With r2SCAN, we obtain for Au3Ag2In2Sn3 [Pm, monoclinic] a mean density of states in a window of roughly ±0.2 eV centred on EF of 0.380 states/eV per atom.
Calculations on MoMnB2 [I41md, tetragonal] with WC yield a mean density of states in a window of roughly ±0.2 eV centred on EF of 0.472 states/eV per atom, an electron spin polarization in an energy window around EF of 0.84 % and a max. atomic spin moment ms of 1.838 μ_B.
Calculations on Ba2TiPbO6 [P4/mmm, tetragonal] (at 2.5 GPa) with PW91 yield a mean density of states in a window of roughly ±0.2 eV centred on EF of 0.031 states/eV per atom.
Calculations on Ga4Sb3Bi [P-43m] (+0.8% biaxial strain in the (001) plane) with PBE yield a mean density of states in a window of roughly ±0.2 eV centred on EF of 0.026 states/eV per atom, a strain energy of 0.708 meV per atom and a half-trace of the in-plane stress tensor (compression negative) of 0.543 GPa.
Calculations on SnMoS4 [P-3m1, trigonal] with LDA yield a mean density of states in a window of roughly ±0.2 eV centred on EF of 0.235 states/eV per atom.
Calculations on ordered W0.5Mo0.5 [Cmmm, orthorhombic] with PBE yield a mean density of states in a window of roughly ±0.2 eV centred on EF of 0.539 states/eV per atom, a Fermi-surface average of vF of 7.543 10⁵ m/s, a shear modulus (VRH average) of 132.1 GPa, an E_Hill of 342.9 GPa, a ΔE relative to Cmme of -3.51 meV per atom and a polycrystalline Poisson's ratio ν (Hill average) of 0.298.
With PBEsol, we obtain for Lu2FeCoC2 [Pmmm] (+2.4% biaxial strain in the (100) plane, other dimensions held) (remark: doubtful: the average over energy may be far from the value at the Fermi level itself, and can even change the other way) a mean density of states in a window of roughly ±0.2 eV centred on EF of 0.660 states/eV per atom.
Calculations on MgAg [Pm-3m, cubic] (on the lattice of YAg) with optB88-vdW yield a mean density of states in a window of roughly ±0.2 eV centred on EF of 0.330 states/eV per atom and a Fermi-surface average of vF of 13.28 10⁵ m/s.